formula & case & theory & remark & Ga 1s BE shift (initial state only) vs. mean Ga BE of the defect-free film [eV] & initial-state Ga 1s core-level shift (CLS) from the same atom's binding energy in the pristine structure [eV] \\
\hline
InGaZnO4 with an amorphous structure & Ga atom (bonded to 5 O; 3.34 Å from the defect) at an O vacancy holding one H (charge +1; as H on metal; the missing O was bonded to 3 In and 1 Zn; nearest metals In at 2.1 Å, In at 2.3 Å, In at 2.4 Å, Zn at 2.4 Å and Zn at 3.0 Å) & r2SCAN & not checked against measurements; a learned potential made the glass; without the cell's charged background, about 0.2 eV higher per unit of positive charge; with the core hole its sign may differ & 0.47 & 0.18 \\
Ga2O3 with an amorphous structure & Ga atom (bonded to 5 O; 3.43 Å from the defect) at an O vacancy holding one H (charge -1; as H on metal; the missing O was bonded to 3 Ga; nearest metals Ga at 1.7 Å, Ga at 1.8 Å, Ga at 2.5 Å, Ga at 3.0 Å and Ga at 3.7 Å) & r2SCAN & not checked against measurements; a learned potential made the glass; metals trap two of the electrons, and in HSE06 such forms are almost never as stable as charge +1; without the cell's charged background, about 0.2 eV higher per unit of positive charge; with the core hole its sign may differ & -0.11 & 0.00 \\
a-InGaZnO (In:Ga:Zn = 4:2:3) & Ga atom (bonded to 5 O; 3.45 Å from the defect) at an O vacancy holding two H (charge +2; as one H on metal and a hydroxyl; the missing O was bonded to 3 In; nearest metals In at 2.0 Å, In at 2.2 Å, In at 2.2 Å, Ga at 3.0 Å and Zn at 3.1 Å) & r2SCAN & not checked against measurements; a learned potential made the glass; without the cell's charged background, about 0.2 eV higher per unit of positive charge; with the core hole its sign may differ & 0.24 & 0.23 \\
amorphous Ga-Zn oxide (Ga:Zn = 5:1) & Ga atom (bonded to 5 O; 3.90 Å from the defect) at an O vacancy holding one H (charge +1; as H on metal; the missing O was bonded to 2 Ga and 2 Zn; nearest metals Ga at 1.9 Å, Zn at 2.0 Å, Zn at 2.3 Å, Ga at 2.4 Å and Ga at 3.2 Å) & r2SCAN & not checked against measurements; a learned potential made the glass; without the cell's charged background, about 0.2 eV higher per unit of positive charge; with the core hole its sign may differ & -0.30 & 0.10 \\